{"compound": "Pr24Mg7Nb", "space_group": "P4/mmm, #123", "method": "r2SCAN", "remark": "4f moments left out; the magnetic order is undecided", "largest atomic moment [μB]": 0.30, "magnetisation [T]": 0.00, "size of the spin polarisation at Fermi level [%]": 0.00, "lead of parallel spins over the best other order [meV per magnetic atom]": -15}
{"compound": "LuAg40Sb7S32", "space_group": "Cm, #8", "method": "r2SCANh", "volume [Å³ per atom]": 21}
{"compound": "PS", "space_group": "Pbcn, #60", "system": "scheme: MBD-FI, parts: layers", "method": "HSE06+TS (on r2SCAN+D4's structures, with its gain from restacking)", "exfoliation energy in HSE06+TS [meV/Å²]": 15.9}
{"compound": "GAG (Gd3Al5O12)", "space_group": "Ia-3d, #230", "system": "fluorine interstitial defect (F(i))", "method": "BEEF-vdW", "binding energy of one added F atom [eV]": -0.99}